DFT results

tetragonal BaPbRu2O6 (space group I-42m, no. 121) by r2SCAN meta-GGA => net moment 0.41 μB/atom
AgCuCr3O7 (space group Fmmm) by PBE+U => net moment 0.50 μB/atom